Simulation summary

## amorphous gallium zinc oxide (1:5 Ga:Zn) with one O replaced by F, charge +1, as a fluoride ion, with F bonded to Ga at 1.83 Å, Zn at 2.01 Å
r2SCAN results
remark: a learned potential made the glass
highest harmonic wavenumber of the defect's atoms, with the host held: 503 cm-1
Bader charge of that F: -0.77 e

## amorphous indium gallium zinc oxide (In:Ga:Zn = 1:3:6 in atomic ratio) with interstitial fluorine, charge -1, as a fluoride ion, with F bonded to Zn at 2.06 Å, Zn at 2.10 Å, Zn at 2.23 Å
r2SCAN results
remark: a learned potential made the glass
highest harmonic wavenumber of the defect's atoms, with the host held: 357 cm-1
Bader charge of that F: -0.81 e

## single H2O inserted into amorphous In-Ga-Zn oxide (1:1:2 cation ratio) as an intact molecule or an OH pair, charge 0, as two hydroxyls, with O bonded to Ga at 1.91 Å, In at 2.13 Å, and O bonded to Zn at 1.98 Å, In at 2.21 Å
r2SCAN results
remark: a learned potential made the glass
highest harmonic wavenumber of the defect's atoms, with the host held: 3263 cm-1
mean Bader charge of that O: -1.29 e

## interstitial chlorine in amorphous indium zinc oxide (In:Zn = 1:2), charge -1, as a chloride ion, with Cl bonded to Zn at 2.30 Å, Zn at 2.43 Å, Zn at 2.46 Å, In at 2.92 Å
r2SCAN results
remark: a learned potential made the glass
highest harmonic wavenumber of the defect's atoms, with the host held: 259 cm-1
Bader charge of that Cl: -0.65 e

## amorphous indium gallium zinc oxide (In:Ga:Zn = 1:4:1 in atomic ratio) with interstitial chlorine, charge -1, as a chloride ion, with Cl bonded to Ga at 2.30 Å, In at 2.55 Å
r2SCAN results
remark: a learned potential made the glass
highest harmonic wavenumber of the defect's atoms, with the host held: 289 cm-1
Bader charge of that Cl: -0.62 e

## substitutional F at the O site in amorphous InGaZnO4, charge +1, as a fluoride ion, with F bonded to Ga at 1.88 Å, Zn at 2.20 Å, In at 2.28 Å
r2SCAN results
remark: a learned potential made the glass
highest harmonic wavenumber of the defect's atoms, with the host held: 471 cm-1
Bader charge of that F: -0.80 e

## substitutional N at the O site in amorphous Ga2O3, charge -1, as a nitride ion, with N bonded to Ga at 1.91 Å, Ga at 1.93 Å, Ga at 2.02 Å, Ga at 2.23 Å
r2SCAN results
remark: a learned potential made the glass
highest harmonic wavenumber of the defect's atoms, with the host held: 735 cm-1
Bader charge of that N: -1.60 e

## N on O's site in amorphous In-Ga-Zn oxide (In:Ga:Zn = 3:1:1), charge -1, as a nitride ion, with N bonded to Zn at 1.91 Å, Zn at 1.97 Å, Zn at 2.00 Å, In at 2.06 Å
r2SCAN results
remark: a learned potential made the glass; in a larger cell the conduction band may take its electrons
highest harmonic wavenumber of the defect's atoms, with the host held: 673 cm-1
Bader charge of that N: -1.46 e

## interstitial O in amorphous In-Ga-Zn oxide (In:Ga:Zn = 4:1:1), charge -2, as an oxide ion, with O bonded to Ga at 1.93 Å, Zn at 1.99 Å, In at 2.12 Å, In at 2.52 Å
r2SCAN results
remark: a learned potential made the glass
highest harmonic wavenumber of the defect's atoms, with the host held: 533 cm-1
Bader charge of that O: -1.30 e

## amorphous gallium zinc oxide (1:2 Ga:Zn) with one O replaced by Cl, charge -1, as a chloride ion, with two electrons trapped near it, with Cl bonded to Zn at 2.22 Å, Zn at 2.62 Å, Zn at 2.76 Å
r2SCAN results
remark: a learned potential made the glass
highest harmonic wavenumber of the defect's atoms, with the host held: 272 cm-1
Bader charge of that Cl: -0.65 e

## F on O's site in amorphous Ga-Zn oxide (Ga:Zn = 5:1), charge -1, as a fluoride ion, with two electrons trapped near it, with F bonded to Ga at 1.99 Å, Ga at 2.02 Å
r2SCAN results
remark: a learned potential made the glass; the ion has left its site, so it's more like an interstitial near a neutral vacancy
highest harmonic wavenumber of the defect's atoms, with the host held: 399 cm-1
Bader charge of that F: -0.81 e

## Cl on O's site in amorphous In-Ga oxide (In:Ga = 1:2), charge +1, as a chloride ion, with Cl bonded to Ga at 2.45 Å, In at 2.60 Å, Ga at 2.63 Å
r2SCAN results
remark: a learned potential made the glass
highest harmonic wavenumber of the defect's atoms, with the host held: 272 cm-1
Bader charge of that Cl: -0.67 e

## substitutional Cl at the O site in a-InGaZnO with In:Ga:Zn = 2:1:1, charge -1, as a chloride ion, with two electrons trapped near it, with Cl bonded to Ga at 2.27 Å, Zn at 2.51 Å, In at 2.57 Å
r2SCAN results
remark: a learned potential made the glass; in a larger cell the conduction band may take its electrons
highest harmonic wavenumber of the defect's atoms, with the host held: 313 cm-1
Bader charge of that Cl: -0.64 e

## interstitial fluorine in amorphous indium gallium oxide (In:Ga = 1:5), charge -1, as a fluoride ion, with F bonded to In at 2.15 Å, In at 2.30 Å
r2SCAN results
remark: a learned potential made the glass
highest harmonic wavenumber of the defect's atoms, with the host held: 364 cm-1
Bader charge of that F: -0.80 e

## single H2O inserted into amorphous In-Ga-Zn oxide (5:1:3 cation ratio) as an intact molecule or an OH pair, charge 0, as two hydroxyls, with O bonded to Zn at 2.03 Å, In at 2.22 Å, In at 2.31 Å, and O bonded to In at 2.13 Å, In at 2.16 Å, In at 2.43 Å
r2SCAN results
remark: a learned potential made the glass
highest harmonic wavenumber of the defect's atoms, with the host held: 3578 cm-1
mean Bader charge of that O: -1.28 e

## amorphous indium zinc oxide (1:3 In:Zn) with one O replaced by F, charge +1, as a fluoride ion, with F bonded to In at 2.19 Å, Zn at 2.33 Å, Zn at 2.37 Å, In at 2.53 Å
r2SCAN results
remark: a learned potential made the glass
highest harmonic wavenumber of the defect's atoms, with the host held: 329 cm-1
Bader charge of that F: -0.81 e

## single H2O inserted into amorphous In-Ga-Zn oxide (4:2:3 cation ratio) as an intact molecule or an OH pair, charge 0, as two hydroxyls, with O bonded to In at 2.19 Å, In at 2.19 Å, Ga at 2.29 Å, and O bonded to In at 2.13 Å, In at 2.16 Å
r2SCAN results
remark: a learned potential made the glass
highest harmonic wavenumber of the defect's atoms, with the host held: 3435 cm-1
mean Bader charge of that O: -1.30 e

## interstitial fluorine in amorphous indium zinc oxide (In:Zn = 1:5), charge -1, as a fluoride ion, with F bonded to Zn at 2.03 Å, Zn at 2.13 Å, Zn at 2.46 Å, Zn at 2.47 Å, In at 2.63 Å
r2SCAN results
remark: a learned potential made the glass
highest harmonic wavenumber of the defect's atoms, with the host held: 397 cm-1
Bader charge of that F: -0.81 e

## interstitial chlorine in amorphous indium gallium oxide (In:Ga = 1:1), charge -1, as a chloride ion, with Cl bonded to In at 2.63 Å, In at 2.67 Å, Ga at 2.70 Å
r2SCAN results
remark: a learned potential made the glass
highest harmonic wavenumber of the defect's atoms, with the host held: 238 cm-1
Bader charge of that Cl: -0.70 e

## substitutional Cl at the O site in a-InGaZnO with In:Ga:Zn = 2:2:1, charge +1, as a chloride ion, with Cl bonded to Ga at 2.23 Å, In at 2.61 Å, Ga at 2.68 Å
r2SCAN results
remark: a learned potential made the glass
highest harmonic wavenumber of the defect's atoms, with the host held: 323 cm-1
Bader charge of that Cl: -0.64 e

## substitutional N at the O site in a-InGaZnO with In:Ga:Zn = 3:1:2, charge -1, as a nitride ion, with N bonded to Ga at 1.84 Å, In at 2.12 Å, Zn at 2.12 Å, In at 2.27 Å
r2SCAN results
remark: a learned potential made the glass
highest harmonic wavenumber of the defect's atoms, with the host held: 733 cm-1
Bader charge of that N: -1.53 e

## amorphous indium gallium zinc oxide (In:Ga:Zn = 3:2:1 in atomic ratio) with interstitial fluorine, charge -1, as a fluoride ion, with F bonded to Ga at 1.91 Å, In at 2.49 Å
r2SCAN results
remark: a learned potential made the glass
highest harmonic wavenumber of the defect's atoms, with the host held: 392 cm-1
Bader charge of that F: -0.80 e

## substitutional F at the O site in a-InGaZnO with In:Ga:Zn = 1:2:1, charge +1, as a fluoride ion, with F bonded to In at 2.12 Å, In at 2.20 Å, In at 2.47 Å
r2SCAN results
remark: a learned potential made the glass
highest harmonic wavenumber of the defect's atoms, with the host held: 442 cm-1
Bader charge of that F: -0.79 e

## amorphous gallium zinc oxide (2:1 Ga:Zn) with one O replaced by F, charge -1, as a fluoride ion, with two electrons trapped near it, with F bonded to Ga at 1.84 Å, Zn at 2.11 Å
r2SCAN results
remark: a learned potential made the glass
highest harmonic wavenumber of the defect's atoms, with the host held: 487 cm-1
Bader charge of that F: -0.79 e

## amorphous indium zinc oxide (5:1 In:Zn) with one O replaced by Cl, charge -1, as a chloride ion, with two electrons trapped near it, with Cl bonded to In at 2.55 Å, In at 2.57 Å, In at 2.92 Å
r2SCAN results
remark: a learned potential made the glass; in a larger cell the conduction band may take its electrons
highest harmonic wavenumber of the defect's atoms, with the host held: 284 cm-1
Bader charge of that Cl: -0.68 e

## interstitial F in amorphous In2O3, charge -1, as a fluoride ion, with F bonded to In at 2.20 Å, In at 2.23 Å, In at 2.25 Å
r2SCAN results
remark: a learned potential made the glass
highest harmonic wavenumber of the defect's atoms, with the host held: 411 cm-1
Bader charge of that F: -0.80 e

## amorphous indium zinc oxide (2:1 In:Zn) with one O replaced by N, charge -1, as a nitride ion, with N bonded to In at 2.04 Å, In at 2.08 Å, In at 2.15 Å, In at 2.23 Å
r2SCAN results
remark: a learned potential made the glass; in a larger cell the conduction band may take its electrons
highest harmonic wavenumber of the defect's atoms, with the host held: 756 cm-1
Bader charge of that N: -1.52 e

## one added water molecule (whole or as two hydroxyls) in amorphous In-Ga oxide (In:Ga = 3:1), charge 0, as two hydroxyls, with O bonded to Ga at 1.95 Å, In at 2.14 Å, In at 2.30 Å, and O bonded to Ga at 1.88 Å, In at 2.24 Å
r2SCAN results
remark: a learned potential made the glass
highest harmonic wavenumber of the defect's atoms, with the host held: 3164 cm-1
mean Bader charge of that O: -1.31 e